Hf2S2SeTe (space group Pm) by r2SCAN+D3(BJ) => cell volume per atom 25.2 Å3/atom